Computed values

Calculations on the band of the antisymmetric Si-Cl stretch of Cl bonded to Si (one mode per cell) at the reacting site after the step SiHCl3(g) → SiHCl2* + Cl* (at two bonded surface atoms (bare Si and bare Si)) on otherwise H-terminated Si(110) (computational cell 1.3 nm² in area) with r2SCAN+rVV10 (remark: the product may have lower forms) yield a harmonic wavenumber of 561 cm-1 and a harmonic wavenumber with D in place of H of 549 cm-1.
With rev-vdW-DF2, we obtain for the band of the symmetric N-H stretch of weakly hydrogen-bonded NH2 bonded to Si (one mode per cell) at the reacting site before the step N-H* + SiMe3(NMe2) → N-SiMe3* + HNMe2 on α-cristobalite SiO2(101) with a surface NH2 density of 4.9 nm⁻² (computational cell 1.6 nm² in area) (remark: such values missed their lab check in r2SCAN+rVV10; one of several forms of this termination) a harmonic wavenumber of 3339 cm-1.